Computed values

According to HSE12s, Al₂PdIr₂FeTi₂ (P-4m2) (-1% (001) biaxial strain) has a calculated band gap of 0.00 eV. According to DFT (LDA), cuprite (cuprous oxide) has a calculated band gap of 0.69 eV. In experiments on it, the band gap is 2.2 eV (direct).